Formula, Symmetry, System, Method, Remark, Calculated E_gap [eV], experimental value
SnSiGe2C, Cm, -, r2SCAN-L, -, 0.00, -
HfNiAs2, -, "(001)-oriented film, about 13 Å thick (on the ordered crystal's own axes)", HSE06, -, 0.00, -
HgAgSCl, Pmma, -, GW (G0W0 from r2SCAN), "doubtful: the step to a band edge, which was taken from another method's bands, may not hold here", 2.62, -
GaZn3Pd2Ir4Fe2Ti4, Fmm2, -, HISS, -, 0.00, -
PtPd7Zr4Mg4, Cm, -, HSE06, -, 0.00, -
(001) Au5Pd4Sc surface, P-1, 12.1 Å film, HSE06, -, 0.00, -
La2ScGe2, -, "(100) film, about 8 Å thick (on the ordered crystal's own axes), with Lu for the outermost La", HSE06, -, 0.00, -
MnAuO3, P21/m, "(100) surface, 8.9 Å film", GGA-PBEsol, not the ground state, 0.00, -
vacancy-ordered double perovskite potassium hexachlorotitanate(IV), Fm-3m, "(111) face, 22.5 Å film", HSE06, -, 3.56, -
(11-20) HgNa2K2As2 surface, R-3m, 5.3 Å film, HSE06, -, 1.32, -
CdPb2S3, Cmcm, -, MS1, -, 0.70, -
(10-10) Co3FeSc2 surface, P63/mmc, 8.4 Å film, GGA-PBEsol, -, 0.00, -
Bi2O2S, Pnnm, "(100) surface, 3.8 Å film", r²SCAN, -, 2.01, -
Sr2SiO4, Fddd, "(010) surface, 5.1 Å film", GW (G0W0 from r2SCAN), -, 5.48, -
(110) Mn2NbZr surface, Fm-3m, 4.4 Å film, MS-PBEl, -, 0.00, -
Zr3Hf2C2N3, I4/mmm, -, N12, -, 0.00, -
Ni2PdPt, R-3m, -, HSE06, -, 0.00, -
In2Zn2S5, R3m, "2D slab, 1 layer", PBEsol+D3, -, 0.00, "bulk In2Zn2S5 (IIIa, R3m): band gap 2.5 eV (300 K, direct, E perpendicular to c, reflection)"
AlCoFe4, -, "(110)-oriented film, about 8 Å thick, with In for the outermost Al", HSE06, -, 0.00, -
BaSrF2, -, "(11-20) film, about 9 Å thick (on the ordered crystal's own axes), with Ra for the outermost Ba", HISS, -, 0.00, -
Zr2Rh2InGa, Amm2, -, HSEsol, -, 0.00, -
Gd2S3-type yttrium(III) oxide, -, -, GW (G0W0 from PBE), -, 4.15, Y2O3 (Ia-3): band gap 5.8 eV
Pb2Cd2SnSe5, R-3m, "(100) surface, 10.7 Å film", HSEsol, -, 0.49, -
Co3PdNi2, P-6m2, "(11-20) surface, 7.6 Å film", HSE06, -, 0.00, -
(11-20) ZnRhSr2 surface, R3m, 6.5 Å film, GGA-PBEsol, -, 0.00, -
Pt2Cu, Pnma, "(001) surface, 8.1 Å film", HSE06, -, 0.00, -
(100) AlB2N2P surface, I-4m2, 8.9 Å film, HISS, -, 1.89, -
InYSe3, P3m1, "2D slab, 1 layer", N12-SX, -, 1.21, -
PdAuSnSb, P3m1, "(11-20) surface, 8.4 Å film", r2SCAN+SOC, -, 0.00, -
lead hexafluorozirconate, -, "(110)-oriented film, about 9 Å thick, with H for the outermost F", HSE06, -, 4.15, -
(11-20) CoIrSrO6 surface, P312, 5.1 Å film, HSE06, -, 1.89, -
(11-20) NiPt2Si4 surface, R-3m, 3.8 Å film, HISS, -, 0.00, -